First-principles data

* RuAl (CsCl prototype), Σ3 (112)[1-10] symmetric tilt grain boundary, W on Ru site, area per solute atom of 0.87 nm²: PBEsol (remark: not checked against measurements) E_seg at the most stable segregation site, relative to a substitutional site in bulk RuAl (negative if bound) -0.72 eV